Computed values

At the r2SCAN level, a ScW₃N₆(0001) slab in P6₃/mcm shows a WF of 2.99 eV.